First-principles data

| formula | space group | system | method | remark | surface energy [J/m2] |
|---|---|---|---|---|---|
| Mg4Rh5Ge | P4/mmm | (110) surface, 6.5 Å film | HSE06 | doubtful: it includes the strain energy of another functional's geometry | 1.66 |
| tetragonal ordered AlP0.8Sb0.2(100) surface | I-4 | 13.3-Å-thick slab | r2SCAN+rVV10 | doubtful: it includes the strain energy of another functional's geometry | 1.59 |